TiMo3N4 [P2/m] was studied in PET-MAD-S 1.6 (machine-learned potential), where its compression modulus equals 266 GPa.
Fe3PtNi2 [Pmma] was studied in HSE06, where its near-Fermi-level density of states (DOS, window half-width ≈ 0.4 eV) equals 0.436 states/eV per atom, its spin polarization near the Fermi level equals -48.10 % and its largest single-site spin moment (m_max) equals 3.379 μB.